Simulation summary

Calculations on one HCl molecule in glassy SiO2 of low density (at one cell's bottleneck, in a ring of 9 Si and 9 O atoms, centred 2.44 Å from the nearest atom of the undisturbed glass, closest contact H to O 1.67 Å) with r²SCAN on r²SCAN+rVV10 geometries (remark: not checked against measurements; the glass is a bond-switching model; the top is approximate, as no saddle converged) yield a gas permeation barrier, taken as the maximum insertion energy along the easiest path through the glass with respect to the free gas of 0.14 eV and an E_TS − E_min for diffusion (TS: highest point of the easiest path through the glass, min: lowest-energy site) of 0.35 eV.
With rev-vdW-DF2 on r²SCAN+rVV10 geometries, we obtain for one Kr atom in amorphous phase of HfO2 (at one cell's bottleneck, in a ring of 5 Hf and 5 O atoms, centred 0.69 Å from the nearest atom of the undisturbed glass, closest contact Kr to Hf 2.53 Å) (remark: not checked against measurements; a learned potential made the glass; bonds of the glass change; a lower path may be missing) a gas permeation barrier, taken as the maximum insertion energy along the easiest path through the glass with respect to the free gas of 6.63 eV and an E_TS − E_min for diffusion (TS: highest point of the easiest path through the glass, min: lowest-energy site) of 5.22 eV.
Calculations on one Kr atom in a-SiCN:H (39 at.% H, Si36N22C28H54) (at one cell's bottleneck, centred 2 Å from the nearest atom of the undisturbed glass, closest contact Kr to H 2.26 Å) with rev-vdW-DF2 on r²SCAN+rVV10 geometries (remark: not checked against measurements; the glass is a bond-switching model) yield a gas permeation barrier, taken as the maximum insertion energy along the easiest path through the glass with respect to the free gas of 1.00 eV and an E_TS − E_min for diffusion (TS: highest point of the easiest path through the glass, min: lowest-energy site) of 0.96 eV.
With r²SCAN on r²SCAN+rVV10 geometries, we obtain for one He atom in hydrogen-containing amorphous carbon (36 at.% H, cell formula C96H54) (at one cell's bottleneck, centred 1.75 Å from the nearest atom of the undisturbed glass, closest contact He to H 1.84 Å) (remark: not checked against measurements; the glass is a bond-switching model) a gas permeation barrier, taken as the maximum insertion energy along the easiest path through the glass with respect to the free gas of 0.29 eV and an E_TS − E_min for diffusion (TS: highest point of the easiest path through the glass, min: lowest-energy site) of 0.29 eV.
With r²SCAN on r²SCAN+rVV10 geometries, we obtain for one triplet O2 molecule in amorphous SiO2 with one OH group to six Si (modelled as Si36O75H6) (at one cell's bottleneck, in a ring of 11 Si and 11 O atoms, centred 1.69 Å from the nearest atom of the undisturbed glass, closest contact O to O 2.45 Å) (remark: not checked against measurements; the glass is a bond-switching model; the search can miss sites where the gas takes an electron or reacts) a gas permeation barrier, taken as the maximum insertion energy along the easiest path through the glass with respect to the free gas of 1.03 eV and an E_TS − E_min for diffusion (TS: highest point of the easiest path through the glass, min: lowest-energy site) of 1.12 eV.
Calculations on one Ar atom in amorphous Ta2O5 (at one cell's bottleneck, centred 1.24 Å from the nearest atom of the undisturbed glass, closest contact Ar to O 2.64 Å) with r²SCAN+rVV10 (remark: not checked against measurements; a learned potential made the glass; bonds of the glass change; one of the path's saddles is unconfirmed, so the barrier may be too low) yield a gas permeation barrier, taken as the maximum insertion energy along the easiest path through the glass with respect to the free gas of 3.78 eV, an E_TS − E_min for diffusion (TS: highest point of the easiest path through the glass, min: lowest-energy site) of 3.14 eV and a ZPE-corrected minus uncorrected permeation barrier of 0.03 eV.
Calculations on one Ne atom in non-crystalline SiOCN with 11 atom % H (represented by Si40O40N18C10H14) (at one cell's bottleneck, in a ring of 7 Si, 2 N and 5 O atoms, centred 1.73 Å from the nearest atom of the undisturbed glass, closest contact Ne to O 2.31 Å) with r²SCAN+rVV10 (remark: not checked against measurements; the glass is a bond-switching model) yield a gas permeation barrier, taken as the maximum insertion energy along the easiest path through the glass with respect to the free gas of 1.00 eV, an E_TS − E_min for diffusion (TS: highest point of the easiest path through the glass, min: lowest-energy site) of 1.15 eV and a ZPE-corrected minus uncorrected permeation barrier of 0.04 eV.
Calculations on one H2 molecule in amorphous phase of Al3O3N (at one cell's bottleneck, in a ring of 4 Al, 1 N and 3 O atoms, centred 0.94 Å from the nearest atom of the undisturbed glass, closest contact H to O 1.60 Å) with PBE0-D3(BJ) on r²SCAN+rVV10 geometries (remark: not checked against measurements; a learned potential made the glass; bonds of the glass change; for the intact gas, which may also react with the glass) yield a gas permeation barrier, taken as the maximum insertion energy along the easiest path through the glass with respect to the free gas of 2.25 eV and an E_TS − E_min for diffusion (TS: highest point of the easiest path through the glass, min: lowest-energy site) of 1.99 eV.
With r²SCAN+rVV10, we obtain for one NH3 molecule in hydrogenated amorphous silicon, with 10% H (modelled as H12Si108) (at one cell's bottleneck, in a ring of 17 Si atoms, centred 0.81 Å from the nearest atom of the undisturbed glass, closest contact H to H 1.64 Å) (remark: not checked against measurements; a learned potential made the glass; for the intact gas, which may also react with the glass) a gas permeation barrier, taken as the maximum insertion energy along the easiest path through the glass with respect to the free gas of 1.06 eV, an E_TS − E_min for diffusion (TS: highest point of the easiest path through the glass, min: lowest-energy site) of 2.22 eV and a ZPE-corrected minus uncorrected permeation barrier of 0.12 eV.
Calculations on one HCl molecule in amorphous phase of Si4O5N2 (at one cell's bottleneck, in a ring of 7 Si, 3 N and 4 O atoms, centred 2.23 Å from the nearest atom of the undisturbed glass, closest contact H to O 1.62 Å) with r²SCAN+rVV10 (remark: not checked against measurements; a learned potential made the glass; for the intact gas, which may also react with the glass; the top is approximate, as no saddle converged) yield a gas permeation barrier, taken as the maximum insertion energy along the easiest path through the glass with respect to the free gas of 1.32 eV, an E_TS − E_min for diffusion (TS: highest point of the easiest path through the glass, min: lowest-energy site) of 1.54 eV and a ZPE-corrected minus uncorrected permeation barrier of 0.08 eV.
With r²SCAN+rVV10, we obtain for one HCl molecule in a-SiCN:H (21 at.% H, Si46N32C26H28) (remark: not checked against measurements; the glass is a bond-switching model; for the intact gas, which may also react with the glass; may be too low, as a cell with no path isn't counted) a barrier to permeation (highest point of the easiest path through the glass, relative to the free gas, median from one cell) of 0.84 eV and a barrier to permeation with zero-point energy (highest point of the easiest path through the glass, relative to the free gas, median from one cell) of 0.88 eV.
Calculations on one Cl2 molecule in organosilicate glass (SiCOH) with two methyl groups to three Si (modelled as Si27C18O45H54) (at one cell's bottleneck, centred 1.96 Å from the nearest atom of the undisturbed glass, closest contact Cl to H 2.62 Å) with r²SCAN+rVV10 (remark: not checked against measurements; the glass is a bond-switching model; for the intact gas, which may also react with the glass; a lower path may be missing) yield a gas permeation barrier, taken as the maximum insertion energy along the easiest path through the glass with respect to the free gas of 0.11 eV, an E_TS − E_min for diffusion (TS: highest point of the easiest path through the glass, min: lowest-energy site) of 0.60 eV and a ZPE-corrected minus uncorrected permeation barrier of 0.03 eV.
Calculations on one CO molecule in borophosphosilicate glass with three B and two P to 14 Si (modelled as Si28B6P4O75) with rev-vdW-DF2 on r²SCAN+rVV10 geometries (remark: not checked against measurements; the glass is a bond-switching model; in some cells what the saddle joins is unconfirmed, or the top is approximate, as no saddle converged) yield a median permeation activation energy E_P (5 cells, maximum along the most favorable pathway through the glass, measured from the free gas) of 0.82 eV and a diffusion energy barrier ΔE_diff (top of the easiest pathway through the glass, with the lowest-energy site as zero), median value for 5 cells of 1.04 eV.
Calculations on one He atom in bridged organosilica glass (SiCOH) with 25% CH2 and 75% O bridges (simulated as Si32C16O48H32) (at one cell's bottleneck, in a ring of 7 Si, 1 C and 6 O atoms, centred 2.03 Å from the nearest atom of the undisturbed glass, closest contact He to O 2.25 Å) with r²SCAN on r²SCAN+rVV10 geometries (remark: not checked against measurements; the glass is a bond-switching model) yield a gas permeation barrier, taken as the maximum insertion energy along the easiest path through the glass with respect to the free gas of 0.38 eV and an E_TS − E_min for diffusion (TS: highest point of the easiest path through the glass, min: lowest-energy site) of 0.39 eV.
Calculations on one He atom in a-SiC:H with 42 at.% H (modeled as Si40C44H60) (at one cell's bottleneck, in a ring of 14 Si and 14 C atoms, centred 1.23 Å from the nearest atom of the undisturbed glass, closest contact He to H 1.78 Å) with r²SCAN on r²SCAN+rVV10 geometries (remark: not checked against measurements; the glass is a bond-switching model) yield a gas permeation barrier, taken as the maximum insertion energy along the easiest path through the glass with respect to the free gas of 0.64 eV and an E_TS − E_min for diffusion (TS: highest point of the easiest path through the glass, min: lowest-energy site) of 0.61 eV.
Calculations on one Ar atom in PSG with a 1:8 P:Si atomic ratio (modeled as Si32P4O74) with r²SCAN+rVV10 (remark: not checked against measurements; the glass is a bond-switching model) yield a median permeation activation energy E_P (5 cells, maximum along the most favorable pathway through the glass, measured from the free gas) of 1.03 eV, a ZPE-corrected permeation barrier (highest point on the lowest-barrier path through the glass, relative to the free gas, median of 5 cells) of 1.06 eV, a diffusion energy barrier ΔE_diff (top of the easiest pathway through the glass, with the lowest-energy site as zero), median value for 5 cells of 1.27 eV and a ZPE-corrected diffusion barrier (highest point on the lowest-barrier path through the glass, relative to the most stable site, median of 5 cells) of 1.29 eV.
Calculations on one H2 molecule in amorphous Nb2O5 (at one cell's bottleneck, in a ring of 6 Nb and 6 O atoms, centred 2.03 Å from the nearest atom of the undisturbed glass, closest contact H to O 2.04 Å) with r²SCAN on r²SCAN+rVV10 geometries (remark: not checked against measurements; a learned potential made the glass) yield a gas permeation barrier, taken as the maximum insertion energy along the easiest path through the glass with respect to the free gas of 0.92 eV and an E_TS − E_min for diffusion (TS: highest point of the easiest path through the glass, min: lowest-energy site) of 0.86 eV.
Calculations on one CO molecule in amorphous Si42C10O64 cell representing H-free SiOC with 9 at.% C (at one cell's bottleneck, in a ring of 10 Si, 1 C and 9 O atoms, centred 2.35 Å from the nearest atom of the undisturbed glass, closest contact C to O 2.55 Å) with rev-vdW-DF2 on r²SCAN+rVV10 geometries (remark: not checked against measurements; the glass is a bond-switching model; for the intact gas, which may also react with the glass) yield a gas permeation barrier, taken as the maximum insertion energy along the easiest path through the glass with respect to the free gas of 0.64 eV and an E_TS − E_min for diffusion (TS: highest point of the easiest path through the glass, min: lowest-energy site) of 0.98 eV.
With r²SCAN on r²SCAN+rVV10 geometries, we obtain for one He atom in low-k organosilicate glass (SiCOH) with a 1:1 CH3:Si ratio (Si22C22O33H66 supercell) (at one cell's bottleneck, in a ring of 14 Si and 14 O atoms, centred 1.59 Å from the nearest atom of the undisturbed glass, closest contact He to H 2.17 Å) (remark: not checked against measurements; the glass is a bond-switching model) a gas permeation barrier, taken as the maximum insertion energy along the easiest path through the glass with respect to the free gas of 0.27 eV and an E_TS − E_min for diffusion (TS: highest point of the easiest path through the glass, min: lowest-energy site) of 0.26 eV.
Calculations on one Ar atom in non-crystalline SiBCN with 8 atom % H (represented by Si28B24N54C8H10) (at one cell's bottleneck, in a ring of 3 Si, 4 B, 1 C and 6 N atoms, centred 1.37 Å from the nearest atom of the undisturbed glass, closest contact Ar to H 2.17 Å) with r²SCAN+rVV10 (remark: not checked against measurements; the glass is a bond-switching model) yield a gas permeation barrier, taken as the maximum insertion energy along the easiest path through the glass with respect to the free gas of 2.39 eV, an E_TS − E_min for diffusion (TS: highest point of the easiest path through the glass, min: lowest-energy site) of 2.73 eV and a ZPE-corrected minus uncorrected permeation barrier of 0.03 eV.
With rev-vdW-DF2 on r²SCAN+rVV10 geometries, we obtain for one He atom in amorphous hydrogenated silicon nitride (SiN:H) with 20 atomic percent hydrogen (simulation cell Si44N62H26) (remark: not checked against measurements; the glass is a bond-switching model) a median permeation activation energy E_P (5 cells, maximum along the most favorable pathway through the glass, measured from the free gas) of 0.72 eV and a diffusion energy barrier ΔE_diff (top of the easiest pathway through the glass, with the lowest-energy site as zero), median value for 5 cells of 0.64 eV.
With PBE0-D3(BJ) on r²SCAN+rVV10 geometries, we obtain for one He atom in amorphous phase of ZrSiO4 (at one cell's bottleneck, in a ring of 3 Zr, 4 Si and 7 O atoms, centred 1.59 Å from the nearest atom of the undisturbed glass, closest contact He to O 2.08 Å) (remark: the same calculation in r2SCAN+rVV10 missed its lab check on average over such films; a learned potential made the glass) a gas permeation barrier, taken as the maximum insertion energy along the easiest path through the glass with respect to the free gas of 0.85 eV and an E_TS − E_min for diffusion (TS: highest point of the easiest path through the glass, min: lowest-energy site) of 0.90 eV.
With r²SCAN+rVV10, we obtain for one CO2 molecule in low-k organosilicate glass (SiCOH) with a 1:3 CH3:Si ratio (Si30C10O55H30 supercell) (remark: not checked against measurements; the glass is a bond-switching model; in some cells one of the path's saddles is unconfirmed, so the barrier may be too low) a median permeation activation energy E_P (5 cells, maximum along the most favorable pathway through the glass, measured from the free gas) of 0.22 eV, a ZPE-corrected permeation barrier (highest point on the lowest-barrier path through the glass, relative to the free gas, median of 5 cells) of 0.25 eV, a diffusion energy barrier ΔE_diff (top of the easiest pathway through the glass, with the lowest-energy site as zero), median value for 5 cells of 0.65 eV and a ZPE-corrected diffusion barrier (highest point on the lowest-barrier path through the glass, relative to the most stable site, median of 5 cells) of 0.66 eV.
Calculations on one He atom in amorphous phase of HfAl2O5 (at one cell's bottleneck, in a ring of 4 Al and 4 O atoms, centred 1.26 Å from the nearest atom of the undisturbed glass, closest contact He to Al 1.84 Å) with rev-vdW-DF2 on r²SCAN+rVV10 geometries (remark: not checked against measurements; a learned potential made the glass; bonds of the glass change) yield a gas permeation barrier, taken as the maximum insertion energy along the easiest path through the glass with respect to the free gas of 2.25 eV and an E_TS − E_min for diffusion (TS: highest point of the easiest path through the glass, min: lowest-energy site) of 1.94 eV.